First-principles data

| Compound | Space group | Functional | Remark | Relative energy E_rel (reference: I41/amd structure) [meV/atom] |
|---|---|---|---|---|
| zinc-blende CuCl | F-43m | PBE+D3(BJ) | - | -11.32 |
| P-AuBr | - | MACE-MPA-0 (machine-learned potential) | doubtful: it includes the strain energy of another functional's geometry | -13.42 |
| H2O | #20 | DFT (LDA) | doubtful: it includes the strain energy of another functional's geometry | -40.94 |